Computed values

## amorphous In-Ga-Zn-O (In:Ga:Zn = 4:1:1), In atom (neighbours O at 2.07, 2.08, 2.12, 2.24 and 2.34 Å; nearest metal Zn at 3.00 Å; 2.47 Å from the defect) at an O vacancy with one H 3.5 Å away (charge 0; as H on metal; the missing O was bonded to 2 In, 1 Ga and 1 Zn; the metals nearest to the vacant site are Zn at 1.9 Å, In at 1.9 Å, Zn at 2.7 Å, In at 2.7 Å and In at 3.5 Å)
r2SCAN results
remark: not checked against measurements; a learned potential made the glass; it may ionize in a larger cell; this method's Ga and In couplings were 30 to 70% too small in two measured radicals; the isotropic part lacks core polarization; this form is never the stable one in HSE06
¹¹⁵In hyperfine tensor average (A<sub>xx</sub> + A<sub>yy</sub> + A<sub>zz</sub>)/3: 57.2 MHz
principal value of A(¹¹⁵In) with the smallest magnitude: 53.5 MHz
¹¹⁵In A-tensor principal value (middle by absolute value): 54.2 MHz
principal hyperfine parameter A<sub>ii</sub> of ¹¹⁵In (largest in magnitude): 63.9 MHz

## amorphous InGaZnO4 of low density (5.24 g/cm³), In atom (neighbours O at 2.06, 2.10, 2.15 and 2.16 Å; nearest metal Zn at 2.91 Å; 1.86 Å from the defect) at an O vacancy with one H 3.8 Å away (charge 0; as H on metal; the missing O was bonded to 1 In and 2 Zn; the metals nearest to the vacant site are Zn at 1.8 Å, In at 1.9 Å, Zn at 2.1 Å, Zn at 2.5 Å and Zn at 3.2 Å)
LAK on r2SCAN geometries results
remark: not checked against measurements; a learned potential made the glass; the isotropic part lacks core polarization; this form is never the stable one in HSE06
¹¹⁵In hyperfine tensor average (A<sub>xx</sub> + A<sub>yy</sub> + A<sub>zz</sub>)/3: 928 MHz
principal value of A(¹¹⁵In) with the smallest magnitude: 873 MHz
¹¹⁵In A-tensor principal value (middle by absolute value): 880 MHz
principal hyperfine parameter A<sub>ii</sub> of ¹¹⁵In (largest in magnitude): 1030 MHz

## amorphous In-Ga oxide (In:Ga = 1:2), In atom (neighbours O at 2.14, 2.15, 2.20 and 2.22 Å; H at 2.42 Å; nearest metal Ga at 3.02 Å; 2.26 Å from the defect) with the most spin in its sphere at an O vacancy holding one H (charge 0; as H on metal; the missing O was bonded to 1 In and 3 Ga; nearest metals Ga at 1.4 Å, Ga at 2.2 Å, In at 2.3 Å, Ga at 2.7 Å and Ga at 3.3 Å)
LAK on r2SCAN geometries results
remark: not checked against measurements; a learned potential made the glass; it may ionize in a larger cell; the isotropic part lacks core polarization; this form is never the stable one in HSE06
¹¹⁵In hyperfine tensor average (A<sub>xx</sub> + A<sub>yy</sub> + A<sub>zz</sub>)/3: 5632 MHz
principal value of A(¹¹⁵In) with the smallest magnitude: 5552 MHz
¹¹⁵In A-tensor principal value (middle by absolute value): 5553 MHz
principal hyperfine parameter A<sub>ii</sub> of ¹¹⁵In (largest in magnitude): 5792 MHz

## In-Zn-O in the amorphous phase (In:Zn at. ratio 2:1), In atom (neighbours O at 2.10, 2.11, 2.21, 2.25 and 2.35 Å; nearest metal Zn at 3.09 Å; 2.03 Å from the defect) at an O vacancy with one H 3.6 Å away (charge 0; as H on metal; the missing O was bonded to 3 In; the metals nearest to the vacant site are In at 2.0 Å, In at 2.0 Å, In at 2.7 Å, In at 3.4 Å and In at 3.5 Å)
HSE06 on r2SCAN geometries results
remark: not checked against measurements; a learned potential made the glass; it may ionize in a larger cell; this method's Ga and In couplings were 30 to 70% too small in two measured radicals; the isotropic part lacks core polarization; this form is never the stable one in HSE06
¹¹⁵In hyperfine tensor average (A<sub>xx</sub> + A<sub>yy</sub> + A<sub>zz</sub>)/3: 750 MHz
principal value of A(¹¹⁵In) with the smallest magnitude: 719 MHz
¹¹⁵In A-tensor principal value (middle by absolute value): 722 MHz
principal hyperfine parameter A<sub>ii</sub> of ¹¹⁵In (largest in magnitude): 809 MHz

## amorphous In-Ga-Zn oxide (In:Ga:Zn = 1:1:2), In atom (neighbours O at 2.06, 2.13, 2.15 and 2.23 Å; H at 1.93 Å; nearest metal Zn at 3.03 Å; 1.93 Å from the defect) at an O vacancy holding one H (charge 0; as H on metal; the missing O was bonded to 2 In and 2 Zn; nearest metals In at 2.0 Å, Zn at 2.1 Å, In at 2.2 Å, Zn at 2.2 Å and Zn at 3.5 Å)
LAK on r2SCAN geometries results
remark: not checked against measurements; a learned potential made the glass; the isotropic part lacks core polarization; this form is never the stable one in HSE06
¹¹⁵In hyperfine tensor average (A<sub>xx</sub> + A<sub>yy</sub> + A<sub>zz</sub>)/3: 227 MHz
principal value of A(¹¹⁵In) with the smallest magnitude: 212 MHz
¹¹⁵In A-tensor principal value (middle by absolute value): 215 MHz
principal hyperfine parameter A<sub>ii</sub> of ¹¹⁵In (largest in magnitude): 253 MHz

## amorphous In-Ga-Zn-O (In:Ga:Zn = 2:1:1), In atom (neighbours O at 2.05, 2.16, 2.22 and 2.44 Å; nearest metal In at 3.11 Å; 1.83 Å from the defect) with the most spin in its sphere at an O vacancy with one H 2.4 Å away (charge 0; as H on metal; the missing O was bonded to 1 In and 2 Ga; the metals nearest to the vacant site are In at 1.8 Å, In at 2.4 Å, Ga at 2.6 Å, Zn at 3.0 Å and Ga at 3.5 Å)
LAK on r2SCAN geometries results
remark: not checked against measurements; a learned potential made the glass; the isotropic part lacks core polarization; this form is never the stable one in HSE06
¹¹⁵In hyperfine tensor average (A<sub>xx</sub> + A<sub>yy</sub> + A<sub>zz</sub>)/3: 5834 MHz
principal value of A(¹¹⁵In) with the smallest magnitude: 5719 MHz
¹¹⁵In A-tensor principal value (middle by absolute value): 5731 MHz
principal hyperfine parameter A<sub>ii</sub> of ¹¹⁵In (largest in magnitude): 6051 MHz

## amorphous In-Ga-Zn-O (In:Ga:Zn = 4:2:3), In atom (neighbours O at 2.07, 2.12 and 2.20 Å; H at 1.91 Å; nearest metal Zn at 2.66 Å; 1.9 Å from the defect) with the most spin in its sphere at an O vacancy holding one H (charge 0; as H on metal; the missing O was bonded to 2 In and 1 Zn; nearest metals Zn at 1.9 Å, In at 1.9 Å, In at 2.9 Å, In at 2.9 Å and Ga at 3.2 Å)
r2SCAN results
remark: not checked against measurements; a learned potential made the glass; this method's Ga and In couplings were 30 to 70% too small in two measured radicals; the isotropic part lacks core polarization; this form is never the stable one in HSE06
¹¹⁵In hyperfine tensor average (A<sub>xx</sub> + A<sub>yy</sub> + A<sub>zz</sub>)/3: 2735 MHz
principal value of A(¹¹⁵In) with the smallest magnitude: 2638 MHz
¹¹⁵In A-tensor principal value (middle by absolute value): 2647 MHz
principal hyperfine parameter A<sub>ii</sub> of ¹¹⁵In (largest in magnitude): 2919 MHz